Relaxed structures from a DFT study of these cases:
- a Ga vacancy with added 3 H near the interface of Al2SiO5 on GaN(0001)
- a Ga vacancy near the interface of Al2SiO5 on GaN(0001)

They can include metastable forms and reference structures, such as a clean host or a free molecule. Learned potentials proposed many of the starting structures, and made any amorphous part.

A periodic cell (Al30Ga74H7N75O76Si15, charge +6), relaxed in r2SCAN:
277
Lattice="11.4785 0 0 -0.4415 11.47 0 0.5053 -0.5656 23.5528" pbc="T T T"
N 3.605 0.911 0.015
N 7.258 8.608 0.044
N 0.995 10.122 0.045
N 0.487 1.659 0.075
N 2.709 3.951 0.08
N 8.099 5.537 0.077
N 4.987 6.265 0.054
N 10.296 7.834 0.055
N 9.395 10.867 0.074
Ga 8.47 0.696 0.51
Ga 5.398 1.47 0.475
Ga 4.523 4.462 0.521
Ga 3.62 7.529 0.49
Ga 5.858 9.825 0.54
Ga 7.59 3.731 0.566
Ga 1.419 5.288 0.594
Ga 9.901 6.001 0.59
Ga 6.742 6.832 0.582
Ga 2.816 10.547 0.568
Ga 2.262 2.172 0.664
Ga 10.729 3.001 0.674
Ga 0.588 8.325 0.652
Ga 8.966 9.077 0.703
Ga -0.318 11.372 0.714
N 8.491 0.687 2.495
N 5.41 1.432 2.479
N 7.616 3.747 2.544
N 5.864 9.888 2.515
N 2.768 10.615 2.55
N 2.303 2.174 2.596
N 10.718 2.99 2.619
N 4.519 4.454 2.558
N 1.431 5.304 2.567
N 9.842 6.046 2.569
N 6.748 6.821 2.602
N 3.627 7.57 2.565
N 0.579 8.331 2.605
N 8.971 9.105 2.636
N -0.33 11.378 2.643
Ga 4.958 6.263 2.857
Ga 6.741 0.185 3.144
Ga 5.864 3.197 3.131
Ga 2.721 3.978 3.124
Ga 8.077 5.533 3.148
Ga 4.105 9.367 3.134
Ga 3.649 0.919 3.167
Ga 0.545 1.696 3.239
Ga 8.942 2.464 3.155
Ga 11.154 4.78 3.21
Ga 1.889 7.058 3.216
Ga 10.29 7.821 3.218
Ga 7.18 8.63 3.156
Ga 1.019 10.119 3.222
Ga 9.372 10.903 3.215
N 6.764 0.178 5.128
N 8.954 2.487 5.136
N 5.876 3.184 5.139
N 2.671 3.962 5.089
N 7.182 8.65 5.139
N 4.117 9.403 5.138
N 3.628 0.933 5.16
N 0.539 1.705 5.201
N 11.147 4.798 5.177
N 8.057 5.573 5.15
N 1.913 7.08 5.215
N 10.285 7.849 5.193
N 1.009 10.135 5.195
N 9.38 10.917 5.179
N 4.956 6.245 5.3
Ga 4.421 4.331 5.635
Ga 6.76 6.885 5.619
Ga 5.401 1.374 5.71
Ga 7.661 3.776 5.689
Ga 3.674 7.651 5.672
Ga 11.587 -0.071 5.811
Ga 8.509 0.72 5.785
Ga 2.293 2.198 5.808
Ga 10.716 3.006 5.777
Ga 1.439 5.28 5.779
Ga 9.831 6.067 5.782
Ga 0.573 8.363 5.805
Ga 8.955 9.137 5.767
Ga 5.867 9.901 5.792
Ga 2.765 10.628 5.811
H 4.939 6.063 6.323
N 4.475 4.458 7.59
N 5.392 1.418 7.723
N 10.719 3.041 7.748
N 7.623 3.815 7.707
N 1.459 5.302 7.741
N 9.738 6.08 7.746
N 6.369 6.93 7.703
N 4.065 7.49 7.747
N 8.931 9.125 7.744
N 11.584 -0.063 7.792
N 8.512 0.753 7.765
N 2.311 2.227 7.802
Ga 5.837 3.243 7.799
N 0.639 8.353 7.777
N 5.87 9.94 7.79
N 2.791 10.581 7.823
N 5.131 6.825 8.291
Ga 1.962 7.041 8.345
Ga 10.285 7.85 8.329
Ga 6.764 0.266 8.388
Ga 3.624 0.947 8.403
Ga 0.528 1.742 8.4
Ga 8.972 2.541 8.361
Ga 2.809 4.053 8.39
Ga 11.144 4.824 8.366
Ga 7.939 5.614 8.353
Ga 7.191 8.721 8.427
Ga 0.986 10.161 8.444
Ga 9.376 10.927 8.417
Ga 4.169 9.418 8.52
H 5.346 3.778 9.614
N 10.268 7.878 10.246
N 8.95 2.61 10.335
N 11.174 4.875 10.338
N 7.971 5.667 10.298
N 1.87 7.124 10.274
N 6.722 0.362 10.376
N 3.597 0.98 10.406
N 0.499 1.794 10.37
N 2.789 4.146 10.396
N 7.162 8.647 10.366
N 9.311 10.953 10.399
N 5.693 3.487 10.53
H 2.827 7.362 10.532
N 4.159 9.426 10.468
N 0.936 10.242 10.465
Ga 7.579 3.862 10.809
Ga 5.323 1.577 10.946
Ga 2.273 2.329 10.908
Ga 9.812 6.136 10.876
Ga 0.519 8.412 10.894
Ga 5.949 10.036 10.92
Ga 8.502 0.84 10.978
Ga 10.717 3.118 11.003
Ga 1.443 5.382 11.007
Ga 8.973 9.117 11.021
Ga 2.737 10.64 11.029
Ga 11.476 0.048 11.081
Ga 6.73 6.91 11.101
O 4.877 6.593 11.248
Ga 4.383 4.755 11.335
Ga 4.173 8.379 12.177
H 9.08 8.822 12.515
O 0.469 7.957 12.629
O 7.49 3.773 12.668
O 9.757 5.658 12.712
O 8.24 1.097 12.843
O 5.357 1.765 12.821
O 2.184 2.187 12.756
O 5.738 9.563 12.802
O 2.955 9.731 12.758
O 10.992 0.541 12.916
O 11.129 3.303 12.897
O 1.407 5.539 12.951
O 7.01 6.53 12.968
O 4.09 4.232 13.059
Al 6.994 2.234 13.417
Al 8.155 5.228 13.414
Al 11.249 4.988 13.482
Al 0.582 1.889 13.556
Al 3.732 1.943 13.659
O 4.02 7.284 13.712
Al 9.46 0.372 13.963
O 8.101 10.24 14.026
Si 0.22 8.522 14.097
O 3.268 0.398 14.201
Al 2.373 6.521 14.169
Si 6.484 9.877 14.245
O 0.849 10.012 14.168
Al 5.804 6.9 14.266
Si 2.471 10.332 14.256
Si 4.278 4.487 14.64
O 10.204 8.242 14.607
O 6.789 8.333 14.857
O 8.503 4.87 15.037
O 5.584 5.339 14.983
O 1.126 7.467 15.037
O 7.068 2.418 15.076
O 3.989 2.944 15.149
Al 8.672 8.848 15.056
O 0.823 1.792 15.22
O 11.133 5.276 15.245
O 3.013 5.315 15.314
O 5.836 10.887 15.266
O 9.648 0.876 15.565
O 3.119 9.725 15.584
Si 9.711 4.835 16.044
Al 1.072 0.769 16.545
Al 11.531 6.77 16.517
Si 6.669 2.487 16.592
O 8.817 9.525 16.562
O 10.103 3.402 16.735
O 0.679 10.523 16.72
O 5.305 1.596 16.873
Al 3.589 2.39 16.922
Al 6.142 -0.106 16.958
O 9.712 6.167 17.006
O 2.767 0.835 17.124
O 1.91 3.439 17.123
Al 2.798 10.504 17.149
Al 9.484 1.461 17.178
Al 2.836 5.036 17.179
O 6.804 3.89 17.297
O 7.602 1.345 17.445
O 1.476 6.178 17.419
O 11.219 8.154 17.5
Al 0.26 3.23 17.609
O 3.896 6.594 17.726
O 4.159 3.9 17.756
O 6.736 6.813 17.775
O 11.373 1.409 17.857
Si 0.446 9.484 17.944
O 6.689 10.11 17.939
Si 8.304 9.755 18.04
O 4.357 10.737 17.991
O 2.085 9.115 18.157
Al 8.455 6.706 18.331
O 9.387 -0.19 18.45
Al 2.401 7.377 18.445
Al 5.696 4.105 18.638
Si 5.33 6.896 18.554
O 8.569 8.407 18.88
O 9.182 2.487 19.036
O 11.307 4.115 19.033
Al 5.404 10.008 19.24
O 11.352 10.287 19.185
Al 10.864 0.231 19.302
O 8.79 5.224 19.27
O 4.926 8.285 19.299
Al 7.593 1.683 19.421
Si 9.767 4.001 19.542
O 5.42 5.588 19.578
O 6.271 2.807 19.655
O 6.994 0.124 20.033
O 2.089 6.95 20.037
O 10.725 0.931 20.952
O 5.323 9.992 21.091
O 10.148 3.687 21.158
O 1.782 -0.384 21.321
O 7.818 2.052 21.28
O 1.46 2.553 21.288
O 2.335 4.718 21.299
O 9.381 7.255 21.304
O 8.018 9.841 21.301
O 4.665 2.654 21.414
O 6.356 7.488 21.361
O 0.218 8.641 21.44
O 2.917 8.985 21.385
Si 6.306 2.943 21.492
Al 0.478 4.206 21.531
O 6.733 4.493 21.531
Al 5.685 5.865 21.502
O 0.285 6 21.453
Si 2.418 6.346 21.484
O 4.063 6.644 21.54
Al 4.601 8.408 21.541
Si 6.729 10.773 21.483
Al 9.522 2.098 21.696
Al 7.942 8.128 21.683
Al 0.891 0.988 21.776
Al 3.084 3.205 21.769
Si 10.876 7.295 21.838
Si 1.514 9.569 21.813
H 4.06 0.34 22.547
H 8.553 4.979 22.607
H 9.913 10.23 22.607
N 7.193 -0.358 23.251
N 6.366 2.657 23.4
N 2.31 6.511 23.373
N 9.49 1.92 23.531
N 11.692 4.148 23.486
N 4.636 8.726 23.508

A periodic cell (Al30Ga74H7N75O76Si15, charge +6), relaxed in r2SCAN:
277
Lattice="11.4785 0 0 -0.4415 11.47 0 0.5053 -0.5656 23.5528" pbc="T T T"
N 3.609 0.937 0.022
N 4.986 6.284 0.022
N 7.253 8.62 0.027
N 0.496 1.68 0.081
N 2.718 3.973 0.093
N 8.098 5.549 0.068
N 10.292 7.855 0.061
N 0.987 10.147 0.051
N 9.392 10.887 0.074
Ga 8.466 0.714 0.515
Ga 5.403 1.497 0.49
Ga 3.637 7.532 0.494
Ga 5.867 9.84 0.537
Ga 7.593 3.747 0.577
Ga 4.537 4.498 0.553
Ga 1.424 5.294 0.599
Ga 9.891 6.017 0.588
Ga 6.735 6.842 0.59
Ga 0.577 8.354 0.648
Ga 2.814 10.574 0.557
Ga 2.267 2.199 0.68
Ga 10.727 3.013 0.678
Ga 8.949 9.098 0.7
Ga -0.329 11.4 0.719
N 8.492 0.704 2.496
N 5.415 1.461 2.495
N 4.536 4.487 2.545
N 5.874 9.911 2.509
N 2.761 10.655 2.54
N 0.104 -0.056 2.647
N 2.306 2.207 2.613
N 10.716 3.004 2.617
N 7.617 3.761 2.554
N 1.431 5.302 2.599
N 9.845 6.063 2.558
N 6.764 6.841 2.556
N 0.56 8.366 2.629
N 8.962 9.132 2.628
N 3.633 7.586 2.652
Ga 2.772 3.997 3.149
Ga 5.02 6.264 3.071
Ga 1.857 7.071 3.083
Ga 4.114 9.431 3.098
Ga 6.745 0.207 3.152
Ga 3.655 0.955 3.175
Ga 8.942 2.478 3.162
Ga 5.858 3.233 3.165
Ga 11.129 4.787 3.206
Ga 8.073 5.559 3.158
Ga 10.251 7.836 3.213
Ga 7.176 8.626 3.173
Ga 1.016 10.172 3.211
Ga 9.366 10.921 3.226
Ga 0.548 1.731 3.257
N 6.754 0.202 5.131
N 8.967 2.485 5.138
N 2.753 3.997 5.116
N 8.068 5.581 5.127
N 4.998 6.299 5.066
N 7.165 8.645 5.13
N 4.102 9.427 5.136
N 3.635 0.953 5.162
N 0.559 1.758 5.222
N 5.857 3.25 5.191
N 11.121 4.8 5.165
N 10.243 7.864 5.183
N 1.003 10.201 5.179
N 9.381 10.932 5.188
Ga 3.699 7.61 5.259
N 1.881 7.096 5.497
Ga 5.403 1.417 5.715
Ga 7.679 3.791 5.671
Ga 4.485 4.573 5.721
Ga 1.406 5.167 5.737
Ga 6.729 6.863 5.75
Ga 0.465 8.483 5.745
Ga 11.573 -0.012 5.825
Ga 8.502 0.73 5.798
Ga 2.333 2.234 5.822
Ga 10.703 3.022 5.816
Ga 9.813 6.076 5.801
Ga 8.908 9.154 5.795
Ga 5.874 9.904 5.781
Ga 2.766 10.656 5.809
N 6.761 6.932 7.647
Ga 1.789 7.064 7.589
N 5.403 1.436 7.734
Ga 5.862 3.269 7.742
N 7.658 3.785 7.683
N 4.479 4.489 7.652
N 11.586 -0.008 7.804
N 8.518 0.76 7.777
N 2.32 2.255 7.82
N 10.727 3.083 7.801
N 1.435 5.251 7.76
N 9.804 6.073 7.774
N 0.554 8.45 7.775
N 8.946 9.177 7.765
N 5.878 9.932 7.764
N 2.777 10.632 7.807
N 3.864 7.415 7.977
Ga 7.942 5.614 8.234
Ga 10.228 7.86 8.349
Ga 6.775 0.255 8.399
Ga 3.64 0.992 8.414
Ga 0.535 1.782 8.424
Ga 8.976 2.542 8.377
Ga 2.819 4.06 8.421
N 4.635 6.665 8.418
Ga 7.18 8.613 8.383
Ga 0.985 10.231 8.449
Ga 9.378 10.939 8.425
Ga 11.136 4.866 8.474
Ga 4.191 9.57 8.523
H 5.389 3.627 9.616
H 2.548 7.213 9.884
N 7.813 5.583 10.218
N 10.324 7.959 10.253
N 6.731 0.312 10.383
N 3.615 0.978 10.427
N 0.504 1.836 10.399
N 8.98 2.606 10.363
N 2.825 4.125 10.411
H 8.786 5.83 10.367
N 7.165 8.645 10.362
N 4.151 9.405 10.414
N 9.325 10.969 10.415
N 11.247 4.976 10.481
N 0.968 10.317 10.469
N 5.719 3.4 10.552
Ga 7.58 3.798 10.835
N 2.091 7.224 10.793
Ga 2.289 2.318 10.932
Ga 0.617 8.522 10.89
Ga 8.496 0.825 10.996
Ga 5.354 1.512 10.981
Ga 8.946 9.148 11.018
Ga 5.915 9.976 11.001
Ga 11.471 0.082 11.091
Ga 10.725 3.168 11.051
Ga 1.566 5.362 11.116
O 4.91 6.485 11.121
Ga 6.727 6.933 11.072
Ga 2.789 10.644 11.056
Ga 4.448 4.667 11.32
Ga 10.445 6.501 11.423
Ga 3.692 7.962 11.745
O 0.099 7.781 12.544
H 9.047 8.798 12.508
O 7.478 3.752 12.698
O 2.885 9.552 12.657
O 2.193 2.224 12.782
O 5.757 9.8 12.829
O 11.03 0.488 12.946
O 8.27 1.087 12.872
O 5.364 1.722 12.861
O 9.77 5.593 12.867
O 7.004 6.526 12.927
O 11.097 3.221 12.957
O 4.093 4.227 13.049
O 1.361 5.459 13.045
Al 7.004 2.198 13.45
Al 8.095 5.212 13.472
Al 0.61 1.834 13.57
Al 11.254 4.836 13.635
O 3.931 7.192 13.553
Al 3.726 1.85 13.673
O 3.163 0.265 14.006
Al 9.489 0.341 13.99
O 0.793 9.816 14.039
Al 5.717 6.949 14.145
Si 0.094 8.366 14.077
Si 2.423 10.18 14.136
O 8.142 10.228 14.082
Al 2.388 6.437 14.2
Si 6.488 9.944 14.238
Si 4.312 4.452 14.626
O 10.11 8.109 14.664
O 6.727 8.351 14.806
O 5.589 5.375 14.915
O 1.066 7.361 14.978
O 7.079 2.416 15.106
O 4.015 2.895 15.136
O 8.479 4.847 15.088
Al 8.595 8.8 15.093
O 0.846 1.802 15.236
O 3.047 5.259 15.342
O 5.888 10.923 15.326
O 11.123 5.181 15.367
O 3.084 9.666 15.499
O 9.69 0.844 15.592
Si 9.659 4.786 16.123
Al 1.067 0.74 16.537
Si 6.682 2.484 16.622
Al 11.503 6.706 16.561
O 8.785 9.451 16.607
O 0.628 10.49 16.63
O 10.055 3.339 16.78
O 5.32 1.594 16.917
Al 3.599 2.365 16.928
Al 6.187 -0.1 17.004
O 2.785 0.785 17.051
O 9.69 6.129 17.068
Al 2.837 10.465 17.067
Al 9.495 1.431 17.199
O 1.922 3.407 17.151
Al 2.849 5.009 17.197
O 6.816 3.892 17.319
O 1.489 6.16 17.415
O 7.618 1.34 17.474
O 11.222 8.128 17.491
Al 0.26 3.201 17.614
O 3.901 6.576 17.722
O 4.171 3.878 17.759
O 6.737 6.809 17.823
O 11.394 1.387 17.872
Si 0.452 9.475 17.883
O 6.699 10.102 18.001
O 4.363 10.704 17.961
O 2.094 9.104 18.076
Si 8.309 9.728 18.088
Al 8.445 6.691 18.387
Al 2.41 7.376 18.429
O 9.41 -0.218 18.467
Si 5.317 6.884 18.575
Al 5.697 4.103 18.657
O 8.575 8.389 18.945
O 11.301 4.127 19.009
O 9.199 2.469 19.085
O 11.403 10.283 19.143
Al 5.377 9.986 19.247
Al 10.891 0.207 19.315
O 8.778 5.203 19.314
O 4.884 8.274 19.305
Al 7.599 1.697 19.456
Si 9.777 3.992 19.56
O 5.387 5.578 19.597
O 6.275 2.812 19.672
O 2.088 6.97 20.024
O 6.985 0.149 20.058
O 10.74 0.926 20.959
O 5.317 9.993 21.091
O 10.186 3.692 21.17
O 1.782 -0.366 21.317
O 7.826 2.076 21.303
O 1.472 2.572 21.299
O 2.337 4.736 21.312
O 9.384 7.248 21.312
O 6.345 7.495 21.349
O 8.011 9.849 21.301
O 4.668 2.664 21.425
O 0.206 8.666 21.443
O 2.908 8.996 21.399
Si 6.31 2.96 21.515
O 6.734 4.509 21.533
Al 5.67 5.872 21.527
O 0.322 6.032 21.476
Si 2.395 6.368 21.482
Si 6.722 10.783 21.488
Al 0.493 4.22 21.558
O 4.042 6.663 21.552
Al 4.593 8.412 21.55
Al 9.535 2.103 21.698
Al 7.938 8.13 21.67
Al 0.902 1.007 21.784
Al 3.095 3.225 21.783
Si 10.876 7.315 21.847
Si 1.506 9.59 21.816
H 4.069 0.385 22.553
H 8.547 4.983 22.599
H 9.91 10.253 22.606
N 7.187 -0.343 23.255
N 6.367 2.68 23.41
N 2.31 6.528 23.408
N 9.494 1.933 23.534
N 11.696 4.167 23.501
N 4.632 8.738 23.526

A periodic cell (Al30Ga74H7N75O76Si15, charge +6), relaxed in r2SCAN:
277
Lattice="11.4785 0 0 -0.4415 11.47 0 0.5053 -0.5656 23.5528" pbc="T T T"
N 3.615 0.946 0.043
N 9.008 2.509 0
N 4.989 6.298 0.015
N 0.506 1.684 0.105
N 2.725 3.988 0.108
N 8.112 5.558 0.101
N 10.309 7.857 0.081
N 7.262 8.619 0.054
N 1.005 10.149 0.061
N 9.409 10.885 0.096
Ga 8.481 0.716 0.516
Ga 5.415 1.506 0.484
Ga 3.638 7.548 0.533
Ga 7.605 3.754 0.591
Ga 4.54 4.516 0.567
Ga 1.443 5.324 0.635
Ga 9.907 6.027 0.626
Ga 6.729 6.842 0.612
Ga 5.872 9.845 0.554
Ga 2.827 10.577 0.588
Ga 2.28 2.218 0.701
Ga 10.748 3.026 0.706
Ga 0.605 8.348 0.674
Ga 8.967 9.093 0.722
Ga -0.306 11.397 0.739
N 8.505 0.711 2.504
N 5.425 1.472 2.497
N 3.634 7.598 2.546
N 5.875 9.912 2.53
N 2.319 2.223 2.635
N 10.735 3.024 2.648
N 7.625 3.772 2.579
N 4.535 4.503 2.563
N 1.449 5.334 2.605
N 9.858 6.073 2.606
N 6.756 6.845 2.589
N 0.59 8.358 2.629
N 2.778 10.645 2.569
N 0.125 -0.059 2.672
N 8.985 9.128 2.659
Ga 6.751 0.213 3.143
Ga 4.966 6.308 3.074
Ga 4.11 9.378 3.143
Ga 3.662 0.952 3.171
Ga 8.958 2.488 3.164
Ga 5.853 3.248 3.161
Ga 2.761 4.028 3.18
Ga 11.177 4.813 3.243
Ga 8.079 5.574 3.162
Ga 1.915 7.093 3.239
Ga 10.308 7.849 3.247
Ga 7.19 8.637 3.165
Ga 1.029 10.142 3.239
Ga 9.381 10.926 3.228
Ga 0.563 1.734 3.264
N 4.962 6.313 5.046
N 6.772 0.215 5.128
N 8.985 2.503 5.148
N 3.635 0.96 5.16
N 0.566 1.75 5.233
N 5.856 3.254 5.21
N 2.729 4.036 5.162
N 11.168 4.835 5.22
N 8.058 5.606 5.176
N 1.939 7.108 5.242
N 10.313 7.876 5.24
N 7.192 8.651 5.154
N 4.121 9.405 5.153
N 1.014 10.154 5.218
N 9.39 10.935 5.203
Ga 6.674 6.875 5.614
Ga 5.401 1.409 5.695
Ga 7.68 3.791 5.655
Ga 4.474 4.589 5.713
Ga 3.738 7.609 5.689
Ga 0.126 -0.036 5.806
Ga 8.516 0.743 5.786
Ga 2.337 2.257 5.808
Ga 10.736 3.047 5.804
Ga 1.457 5.329 5.835
Ga 9.831 6.093 5.796
Ga 0.616 8.375 5.845
Ga 8.955 9.147 5.771
Ga 5.877 9.922 5.759
Ga 2.781 10.649 5.789
N 6.372 6.926 7.648
N 5.397 1.427 7.724
Ga 5.836 3.254 7.686
N 7.635 3.791 7.674
N 4.507 4.534 7.67
N 4.072 7.464 7.741
N 11.591 -0.024 7.797
N 8.518 0.769 7.78
N 2.332 2.255 7.812
N 10.73 3.101 7.796
N 1.469 5.363 7.835
N 9.718 6.1 7.786
N 8.933 9.135 7.785
N 5.883 9.955 7.761
N 2.791 10.617 7.793
N 0.686 8.354 7.854
Ga 7.873 5.605 8.209
N 5.119 6.76 8.254
Ga 10.303 7.857 8.316
Ga 6.765 0.266 8.388
Ga 3.638 0.963 8.395
Ga 0.541 1.788 8.388
Ga 8.979 2.558 8.36
Ga 2.818 4.071 8.394
Ga 11.139 4.895 8.438
Ga 7.162 8.693 8.361
Ga 4.169 9.437 8.434
Ga 1 10.199 8.412
Ga 9.383 10.95 8.38
Ga 2.075 7.071 8.493
H 5.4 3.609 9.589
N 7.729 5.576 10.169
N 10.349 7.952 10.238
N 6.874 8.529 10.328
N 6.722 0.29 10.378
N 3.603 0.962 10.418
N 0.491 1.863 10.368
N 8.963 2.598 10.351
N 2.778 4.081 10.389
H 8.657 5.936 10.366
N 4.081 9.385 10.356
N 9.355 11.022 10.39
N 5.706 3.374 10.532
N 11.208 4.971 10.453
N 2.036 7.173 10.492
N 0.936 10.316 10.454
Ga 7.562 3.78 10.819
Ga 2.274 2.299 10.915
Ga 0.701 8.49 10.858
Ga 8.472 0.828 11.004
Ga 5.34 1.498 10.968
Ga 10.705 3.177 11.031
Ga 1.546 5.37 11.039
Ga 6.52 6.773 11.026
H 7.66 8.63 10.969
Ga 5.761 10.007 11.002
Ga 2.756 10.633 11.032
Ga 11.523 0.147 11.069
O 4.756 6.365 11.088
Ga 9.405 9.309 11.105
Ga 4.374 4.556 11.308
Ga 10.457 6.48 11.399
Ga 3.571 7.865 11.54
H 8.73 8.822 12.382
O 0.052 7.831 12.51
O 2.794 9.449 12.582
O 7.467 3.76 12.681
O 5.369 1.717 12.844
O 2.157 2.21 12.767
O 9.736 5.612 12.843
O 5.724 9.853 12.82
O 11.005 0.49 12.92
O 8.261 1.091 12.87
O 11.071 3.228 12.941
O 6.938 6.519 12.868
O 4.062 4.128 13.04
O 1.325 5.491 12.984
Al 6.992 2.206 13.448
Al 8.059 5.228 13.458
O 3.88 7.162 13.468
Al 0.582 1.839 13.558
Al 3.713 1.847 13.638
Al 11.232 4.849 13.609
O 3.209 0.211 13.842
Al 9.47 0.337 13.994
O 0.767 9.831 14.031
Al 5.644 6.951 14.092
Si 0.067 8.382 14.066
Si 2.413 10.145 14.062
O 8.125 10.214 14.051
Al 2.36 6.438 14.162
Si 6.462 9.954 14.227
Si 4.278 4.425 14.608
O 10.054 8.147 14.585
O 6.685 8.344 14.756
O 5.55 5.37 14.86
O 1.03 7.357 14.947
O 7.077 2.422 15.102
O 3.999 2.867 15.129
O 8.462 4.876 15.07
Al 8.551 8.794 15.097
O 0.843 1.766 15.213
O 3.01 5.242 15.302
O 11.11 5.179 15.341
O 5.9 10.92 15.342
O 3.08 9.661 15.434
O 9.686 0.821 15.594
Si 9.647 4.78 16.104
Al 1.068 0.729 16.532
Si 6.687 2.479 16.624
Al 11.501 6.686 16.574
O 8.725 9.453 16.602
O 0.666 10.478 16.625
O 10.045 3.324 16.734
O 5.325 1.588 16.919
Al 3.6 2.351 16.916
Al 6.188 -0.096 17.023
O 2.795 0.773 17.007
Al 2.816 10.442 17.014
O 1.911 3.393 17.114
O 9.69 6.117 17.058
Al 9.493 1.414 17.207
Al 2.838 4.992 17.177
O 6.802 3.893 17.312
O 1.495 6.162 17.408
O 11.194 8.14 17.439
O 7.623 1.338 17.473
Al 0.25 3.191 17.581
O 3.909 6.532 17.68
O 4.157 3.859 17.75
O 6.748 6.805 17.805
O 11.399 1.377 17.858
Si 0.46 9.455 17.872
O 4.344 10.674 17.924
O 2.099 9.069 18.042
O 6.691 10.114 18.044
Si 8.302 9.726 18.103
Al 8.448 6.684 18.39
Al 2.452 7.359 18.434
O 9.431 -0.23 18.457
Si 5.32 6.848 18.544
Al 5.681 4.083 18.657
O 11.298 4.148 18.947
O 8.587 8.381 18.938
O 9.22 2.477 19.065
O 11.419 10.272 19.128
O 4.837 8.23 19.246
Al 5.324 9.916 19.211
Al 10.905 0.194 19.327
O 8.789 5.203 19.317
Al 7.626 1.734 19.487
Si 9.802 4 19.551
O 5.388 5.564 19.581
O 6.277 2.814 19.676
O 2.087 6.968 20.023
O 7.069 0.198 20.109
O 10.75 0.931 20.964
O 5.343 9.983 21.034
O 10.233 3.695 21.153
O 1.772 -0.364 21.324
O 7.864 2.167 21.313
O 1.484 2.579 21.327
O 2.349 4.743 21.315
O 9.394 7.245 21.332
O 6.35 7.511 21.343
O 8.034 9.83 21.316
O 4.687 2.699 21.439
O 2.92 9.02 21.384
Si 6.329 2.994 21.531
O 6.75 4.541 21.53
Al 5.672 5.89 21.542
O 0.326 6.032 21.483
Si 2.408 6.376 21.488
O 4.052 6.681 21.531
O 0.217 8.665 21.458
Si 6.748 10.772 21.478
Al 0.516 4.232 21.602
Al 4.596 8.429 21.588
Al 9.562 2.125 21.717
Al 7.946 8.12 21.698
Al 0.911 1.014 21.807
Al 3.108 3.24 21.804
Si 1.516 9.594 21.829
Si 10.888 7.314 21.868
H 4.063 0.384 22.574
H 8.564 5.001 22.63
H 9.932 10.241 22.629
N 7.198 -0.342 23.251
N 6.379 2.697 23.423
N 2.325 6.54 23.39
N 11.71 4.179 23.53
N 4.644 8.757 23.519
